At the DFT-r2SCAN level, CuAu in P-3m1 shows a density of 14.49 g/cm³, a mean distance to the nearest neighbour of 2.603 Å, a lattice constant a of 2.784 Å, a lattice constant c of 8.896 Å and a mean distance from the Cu site to its 12 nearest neighbours of 2.694 Å. Experimentally, CuAu (tetra-auricupride, P4/mmm) has a density of 15.03 g/cm³.